Simulation summary

1. RbBaFe4As4 (P4/mmm): r2SCAN magnetic moment 0.0 μB/atom
2. CsTlTiO₃ (No. 129): HSEsol magnetic moment 0.0 μB/atom
3. KNaBe2P2 (P21/m): r2SCAN magnetic moment 0.0 μB/atom
4. In3AlH2Te4 (P2/m): r2SCAN magnetic moment 0.0 μB/atom
5. K₂FeIO₆ (No. 166): r2SCAN magnetic moment 0.0 μB/atom
6. rubidium hexafluoridobromate(V) (No. 166): r2SCAN magnetic moment 0.0 μB/atom
7. CuMg3O4 (C2/m): r2SCAN magnetic moment 0.0 μB/atom
8. bismuth orthoborate (No. 167): HSE06+D3 magnetic moment 0.0 μB/atom
9. Ti2Co3Si2 (R3m): r2SCAN magnetic moment 0.1 μB/atom
10. Hf₄Os₃Ir₂Sb₄ (No. 215): PBE magnetic moment 0.0 μB/atom
11. BaHfIr₅B₂ (No. 123): PBE magnetic moment 0.0 μB/atom
12. Nb₂WB₂ (No. 127): PBE magnetic moment 0.0 μB/atom
13. ThPdPt₂ (No. 63): r2SCAN magnetic moment 0.0 μB/atom
14. Ca₂Zn₂P₂Te (No. 194): r2SCAN+rVV10 magnetic moment 0.0 μB/atom
15. Mn₂BeAs₂ (No. 137): r2SCAN magnetic moment 0.0 μB/atom
16. Th₆CuGe₂ (No. 140): r2SCAN magnetic moment 0.0 μB/atom